[r²SCAN+rVV10] H-precovered GaN(0001), neutral C atom on N's site, three-quarters of the surface atoms H-terminated, A = 1.05 nm² per cell (remark: the polar slab has an unscreened field): mean length of the C atom's bonds to the host (in the second atomic layer) = 2.00 Å, mean length of the C atom's bonds to the host (in the fourth atomic layer) = 1.99 Å, mean length of the C atom's bonds to the host (in the sixth atomic layer) = 1.97 Å